First-principles data

Formula	Method	Remark	out-of-plane height of Au above the monolayer's outer atomic plane in the 0 charge state [Å]	Bader charge of Au for the defect in charge state 0 [e]	net magnetic moment from spin at q = -1 [μB]	Minimum Au–S distance for defect charge -1 [Å]	out-of-plane height of Au above the monolayer's outer atomic plane in the -1 charge state [Å]	Bader charge of Au for the defect in charge state -1 [e]
single Au atom adsorbed on a suspended 2H-WS2 monolayer	HSE06 hybrid DFT	such sites, shapes and spins missed their lab check	2.39	-0.07	0.0	2.88	2.27	-0.36
single Au atom adsorbed on a suspended 2H-MoS2 monolayer	HSE06 hybrid DFT	such sites, shapes and spins missed their lab check	2.37	-0.05	0.0	2.80	2.17	-0.26